Computed values

| Compound | Symmetry | System | Functional | Cell volume per atom [A^3/atom] |
|---|---|---|---|---|
| ordered In₀.₅Al₀.₅Sb | P4̄m2, No. 115 | uniaxially strained by -1% along [100] | PET-MAD-S 1.6 (machine-learned potential) | 32 |
| Pb₂CaSrSe₆ | I4̄2m, No. 121 | - | GGA-PBEsol | 30 |
| FeLa₂O₄ | I4/mmm, No. 139 | - | PET-OMat-S (machine-learned potential) | 14 |
| Ga₂In₃As₂Sb₃ | Cm, No. 8 | uniaxially strained by +0.75% along [100] | SevenNet-l3i5 (machine-learned potential) | 31 |